O incorporated interstitially just under the mixed Ni–Si termination of NiSi(111), axes b < a < c, the most weakly bound atom of an adsorbed layer of 10.4 O atoms/nm² (8 per cell), with the others left on the surface, most stable site up to 2.15 Å deep by rev-vdW-DF2 (remark: this method missed its lab check on pure metals; the layer reconstructs the surface, and other reconstructions may be lower; metastable, as a structure with another adatom moved lies lower) => energy relative to the O adatom 0.66 eV
interstitial O in the subsurface of Si-terminated tetragonal WSi2(112), the most weakly bound atom of an adsorbed layer of 9.7 O atoms/nm² (8 per cell), with the others left on the surface, most stable site up to 2.15 Å deep by BEEF-vdW on rescaled rev-vdW-DF2 geometries (remark: the same calculation in rev-vdW-DF2 missed its lab check on pure metals; the layer reconstructs the surface, and other reconstructions may be lower; metastable, as a structure with another adatom moved lies lower) => energy relative to the O adatom 1.80 eV
interstitial O in the Rh(111) subsurface, the most weakly bound atom of an adsorbed layer of 10.6 O atoms/nm² (6 per cell), with the others left on the surface, most stable site 2.15 to 4.3 Å deep by r²SCAN+rVV10 on rescaled rev-vdW-DF2 geometries (remark: the same calculation in rev-vdW-DF2 missed its lab check on pure metals; the slab may have a lower magnetic state) => energy relative to the O adatom 2.19 eV
interstitial O in the Ir(111) subsurface, the most weakly bound atom of an adsorbed layer of 5.2 O atoms/nm² (3 per cell), with the others left on the surface, most stable site up to 2.15 Å deep by BEEF-vdW on rescaled rev-vdW-DF2 geometries (remark: the same calculation in rev-vdW-DF2 missed its lab check on pure metals) => energy relative to the O adatom 2.75 eV
oxygen interstitial in the subsurface region of Al3Ti(110) (Al-terminated), the most weakly bound atom of an adsorbed layer of 5.7 O atoms/nm² (4 per cell), with the others left on the surface, most stable site 2.15 to 4.3 Å deep by rev-vdW-DF2 (remark: this method missed its lab check on pure metals; reference state: metastable, as a structure with another adatom moved lies lower) => energy relative to the O adatom 1.48 eV
O incorporated interstitially just under the mixed Al–Ni termination of NiAl(110), the most weakly bound atom of an adsorbed layer of 5.7 O atoms/nm² (4 per cell), with the others left on the surface, most stable site 2.15 to 4.3 Å deep by r²SCAN+rVV10 on rescaled rev-vdW-DF2 geometries (remark: the same calculation in rev-vdW-DF2 missed its lab check on pure metals; reference state: metastable, as a structure with another adatom moved lies lower) => energy relative to the O adatom 2.45 eV
subsurface interstitial O under the Si-terminated TaSi2(10-12) surface, the most weakly bound atom of an adsorbed layer of 4.9 O atoms/nm² (5 per cell), with the others left on the surface, most stable site 2.15 to 4.3 Å deep by RPBE on rescaled rev-vdW-DF2 geometries (remark: the same calculation in rev-vdW-DF2 missed its lab check on pure metals) => energy relative to the O adatom 3.07 eV
oxygen interstitial in the subsurface region of IrSi(011) (Si-terminated), axes b < a < c, the most weakly bound atom of an adsorbed layer of 5.1 O atoms/nm² (4 per cell), with the others left on the surface, most stable site 2.15 to 4.3 Å deep by BEEF-vdW on rescaled rev-vdW-DF2 geometries (remark: the same calculation in rev-vdW-DF2 missed its lab check on pure metals; the layer reconstructs the surface, and other reconstructions may be lower; a whole plane shifted sideways, so it may depend on the slab's size; metastable, as a structure with another adatom moved lies lower; reference state: metastable, as a structure with a displaced host atom lies lower) => energy relative to the O adatom 1.98 eV
oxygen interstitial in the subsurface region of Al3Ta(110) (Al-terminated), the most weakly bound atom of an adsorbed layer of 10.0 O atoms/nm² (7 per cell), with the others left on the surface, most stable site up to 2.15 Å deep by BEEF-vdW on rescaled rev-vdW-DF2 geometries (remark: the same calculation in rev-vdW-DF2 missed its lab check on pure metals; metastable, as a structure with another adatom moved lies over 1 eV lower; reference state: metastable, as a structure with one of the layer's atoms under the surface lies lower) => energy relative to the O adatom 0.10 eV
oxygen interstitial in the subsurface region of Mo3Si(110) (Si-terminated), the most weakly bound atom of an adsorbed layer of 4.4 O atoms/nm² (3 per cell), with the others left on the surface, most stable site up to 2.15 Å deep by r²SCAN+rVV10 on rescaled rev-vdW-DF2 geometries (remark: the same calculation in rev-vdW-DF2 missed its lab check on pure metals; a host atom moved far off its site) => energy relative to the O adatom 1.83 eV
interstitial O in the Ru(0001) subsurface, the most weakly bound atom of an adsorbed layer of 5.2 O atoms/nm² (3 per cell), with the others left on the surface, most stable site 2.15 to 4.3 Å deep by r²SCAN+rVV10 on rescaled rev-vdW-DF2 geometries (remark: the same calculation in rev-vdW-DF2 missed its lab check on pure metals) => energy relative to the O adatom 3.75 eV
subsurface interstitial O under the Al-terminated γ-TiAl(110) surface, indices of the four-atom cell, the most weakly bound atom of an adsorbed layer of 4.4 O atoms/nm² (3 per cell), with the others left on the surface, most stable site 2.15 to 5 Å deep by RPBE on rescaled rev-vdW-DF2 geometries (remark: the same calculation in rev-vdW-DF2 missed its lab check on pure metals) => energy relative to the O adatom 0.83 eV
oxygen interstitial in the subsurface region of CoSi2(111) (Si-terminated), the most weakly bound atom of an adsorbed layer of 10.1 O atoms/nm² (5 per cell), with the others left on the surface, most stable site 2.58 to 5.16 Å deep by r²SCAN+rVV10 on rescaled rev-vdW-DF2 geometries (remark: the same calculation in rev-vdW-DF2 missed its lab check on pure metals; the thin clean slab is slightly more stable with its upper planes slid; the layer reconstructs the surface, and other reconstructions may be lower; metastable, as a structure with a displaced host atom lies lower; reference state: metastable, as a structure with a displaced host atom lies lower) => energy relative to the O adatom 1.51 eV